Computed values

V2TaNbAs4Br4, sheet
functional: optB86b-vdW
remark: doubtful: it includes the strain energy of another functional's geometry
E$_{mix}$ (reference: VNbAs$_2$Br$_2$ and VTaAs$_2$Br$_2$ sheets of the same type): -0.778 meV/atom